formula; symmetry; system; measured; functional; remark; calculated band gap [eV]
HgCd3S2Te2(11-20) slab; P3m1, no. 156; film thickness 10.9 Å; -; PBEsol; -; 1.0
Ge2STe(010) slab; P21/m, no. 11; film thickness 4.0 Å; -; HISS; -; 1.1
Pd6La2P; -; (0001) thin film, approximately 11 Å thick, indexed in the ordered unit cell, with Cu on the outermost Pd sites; -; HSE06; -; 0.0
Rh3ZrY2(10-10) slab; P-3m1, no. 164; film thickness 8.2 Å; -; HSE06; -; 0.0
LiCsGeF6; C2, no. 5; -; -; PBEsol; -; 6.1
InSrN; -; (100) thin film, approximately 10 Å thick, indexed in the ordered unit cell, with Li on the outermost In sites; -; PBEsol; -; 0.0
Mo4W3Nb4(110) slab; C2/m, no. 12; film thickness 4.4 Å; -; HISS; -; 0.0
ZnMg2Si(010) slab; Amm2, no. 38; film thickness 11.7 Å; -; HISS; -; 0.0
EuHg; Pm-3m; (110) surface, 13.4 Å film; -; HSE06; -; 0.0
ZrBaAs2O8; C2/m, no. 12; -; -; HSE06; -; 5.7
IrNi4Zn5; P4/mmm; (110) surface, 4.1 Å film; -; LDA; -; 0.0
Al5Ni4Ru; C2/m, no. 12; -; -; r2SCAN+rVV10; -; 0.0
Ge2Sn2SeSTe2; Pm, no. 6; -; -; PBE0; doubtful; 1.0
Bi4In2Ba3; -; (010) thin film, approximately 7 Å thick, indexed in the ordered unit cell, with Al on the outermost In sites; -; r2SCAN; -; 0.3
ZrS; I41md; -; ZrS (NaCl type, Fm-3m): band gap = 0 eV (a metal, no gap); HSE06; -; 0.4
ZrAsS(100) slab; Immm, no. 71; film thickness 7.2 Å; -; HSE06; -; 0.0
MgBeZnTe3; P3m1; (11-20) surface, 6.4 Å film; -; r2SCAN; -; 2.1
Rh5Ir3(110) slab; P4/mmm, no. 123; film thickness 7.6 Å; -; optB88-vdW; -; 0.0
MgNiSi; Pnma; (010) surface, 7.9 Å film; -; r2SCAN; -; 0.0
WMoAgLaO8; I-4, no. 82; -; -; HSE06; -; 4.4
hexagonal lanthanum bromide; -; -; band gap = 5.3 eV; PBEsol; -; 3.1
GaNiTa(10-10) slab; P-62m, no. 189; film thickness 5.4 Å; -; PBEsol; -; 0.0
Cu2SrAs2; -; (100) thin film, approximately 11 Å thick, indexed in the ordered unit cell, with Ni on the outermost Cu sites; -; HSE06; -; 0.0
CoCu7; P21/m; (010) surface, 6.2 Å film; -; HSEsol; -; 0.0
Pb2K2AsSb(11-20) slab; P3m1, no. 156; film thickness 4.4 Å; -; HSE06; -; 1.1
CrB-type YGe; Cmcm; (100) surface, 8.5 Å film; bulk YGe (Cmcm): band gap = 0 eV (metallic, no gap); r2SCAN+rVV10; -; 0.0
BiInMg(110) slab; F-43m, no. 216; film thickness 9.9 Å; -; SG4; -; 0.0
L12 titanium trialuminide; -; -; TiAl3 (phase not stated): band gap = 0 eV (metallic, no gap); OFR2; -; 0.0
Cu2Y2Mg(100) slab; P4/mbm, no. 127; film thickness 7.6 Å; -; SCAN+rVV10; -; 0.0
Al2BAs3(010) slab; Imm2, no. 44; film thickness 11.4 Å; -; PBEsol; -; 0.5
SrTl; Pm-3m; (110) surface, 14.2 Å film; -; r2SCAN+D3(BJ); -; 0.0
MgCd3B8; P6/mmm; -; -; HSE06; -; 0.0